According to r²SCAN on r²SCAN+rVV10 geometries, a surface Mo atom (bonded to H and 10 Mo; level with the adsorbate-free surface's top heavy atom; one of 3 alike) beside the adsorbed product of the step NH2* → NH* + H* (earlier: NH2 is adsorbed alone) on pristine Mo(110) (coverage 0.89 per nm²) (remark: the product may have lower forms) has an initial-state Bader charge of Mo (no core hole) of 0.08 e and a final-state partial charge on Mo from Bader analysis, including the charge of the core hole of -0.35 e.